compound & space group & system & theory & result \\
\hline
Al2PAs & P3m1 & (11-20) surface, 9.8 Å film & HSE06 & ionization energy 6.03 eV \\
(11$\bar{2}$0)-oriented BaTlSiH surface & P3m1 & 9.0 Å thick film & HSE06@PBE & calculated E$_{g}$ (direct) 1.054 eV \\